GGA-PBE predicts that Hg₆TeS₂Se₃ (Cm, no. 8) has an average first-shell bond length around the Hg site of 3.044 Å.
GGA-PBEsol gives Hg₄Sn₂Se₃Te₃ (Cm, no. 8) an average first-shell bond length around the Hg site of 2.953 Å.